| Crystal | Space group | Functional | Result |
|---|---|---|---|
| cubic IrP3(110)/cubic InP(110) interface | - | r²SCAN+rVV10 | interfacial work of separation 1.83 J/m²; minimum interfacial distance 2.19 angstrom; interfacial dipole shift -0.0327 eV |
| hexagonal GaAuZr | P-6m2 | DFT (r2SCAN) | computed band gap 0.0 eV |